First-principles data

the gas-phase reaction between MoO2F2 and Si2H6 yielding the addition product Mo(SiH3O)2F2 was studied in r2SCAN-D4//ωB97X-D3(BJ) (remark: not checked against measurements), where its enthalpy change of the reaction at 298 K equals -77.4 kJ/mol.
Within r2SCAN with spin–orbit coupling, C54 titanium digermanide (r2SCAN-optimized geometry with lattice parameters a < b < c) is found to have a Sharvin conductance per unit area through the (001) plane of 0.473 ×10¹⁵ S/m², a Sharvin conductance per unit area through the (100) plane of 0.574 ×10¹⁵ S/m², a Sharvin conductance per unit area through the (010) plane of 0.495 ×10¹⁵ S/m², a Sharvin conductance per unit area through the (110) plane of 0.553 ×10¹⁵ S/m², a Sharvin conductance per unit area through the (101) plane of 0.543 ×10¹⁵ S/m² and a Sharvin conductance per unit area through the (011) plane of 0.525 ×10¹⁵ S/m².
bond scission in adsorbed AlH2(N(CH3)3) yielding the adsorbates AlH2 and N(CH3)3 on the Rh(111) facet was studied in rev-vdW-DF2 (remark: this method missed its lab check), where its reaction barrier measured from the adsorbed reactant equals 1.17 eV.
Within DD-PBE0 on HSE06 geometries, a Si-site vacancy (V_Si) in 4H-silicon carbide [#186] (4H polytype, charge -3, spin 1/2, on the quasi-cubic site of Si, about Cs symmetry, nucleus: C with 3 Si at 1.78 to 1.79 Å, 3.39 Å from the atom with the most spin) (remark: rough, as it's sensitive to the k-mesh) is found to have an isotropic ¹³C hyperfine coupling constant of 1.79 MHz and a ¹³C anisotropic hyperfine parameter b (A∥ = a + 2b) of 1.58 MHz.
The complex formed by H in an interstitial position and S substituting for O (H_i–S_O) in alpha-quartz silicon dioxide (q = +1, point group C1) was studied in HSE06 at r2SCAN's lattice, where its H–S bond length at the defect equals 1.361 Å.
one N atom replacing one O atom in amorphous In-Ga oxide (In:Ga atomic ratio 2:1) (at an O site with original Ga–O bonds of 1.87 and 1.89 Å and In–O bonds of 2.41 and 2.47 Å) was studied in HSE06 (remark: a learned potential made the glass; not checked against measurements, and a related check on crystals missed; a single hole may be bound too weakly; one site in one model; a lower form of another sort isn't counted), where its trap depth Ec − Et (0/+1) equals 1.06 eV, its trap depth Ec − Et (-1/0) equals 1.53 eV, its trap level Et − Ev (0/+1) equals 1.33 eV and its trap level Et − Ev (-1/0) equals 0.86 eV.
Within PBE0-D3(BJ)/SMD//B3LYP-D4 with 12 explicit outer waters, the aqueous half-reaction [MoO3Cl2(H2O)]²⁻ + H⁺ + e⁻ ⇌ [MoO2Cl2(OH)]²⁻ + H2O (remark: the method's mean absolute error on like measurements is 0.19 V) is found to have a standard reduction potential E° versus the standard hydrogen electrode of 0.05 V.
Within r2SCAN ΔSCF on r2SCAN+rVV10 geometries, a C atom (in C3H9Si; bonded to 3 H and Si; one of 3 alike) of reacted SiMe3Cl (split into C3H9Si (on O) and Cl (on Hf)) on hydroxylated m-HfO2(-111) with terminal and bridging OH coverages of 2.3 and 2.3 nm⁻² (adsorbed at a surface density of 0.76 × 10¹⁴ per cm²) (remark: not checked against measurements; other products may be lower) is found to have a C 1s binding energy minus that of C bonded to 3 H and one Si in Si(CH3)3Cl gas of -0.86 eV, an initial-state part of the C 1s shift (relative to C bonded to 3 H and Si in gaseous SiMe3Cl) of 0.02 eV and a final-state (screening) part of the C 1s shift (relative to C bonded to 3 H and Si in gaseous SiMe3Cl) of -0.88 eV.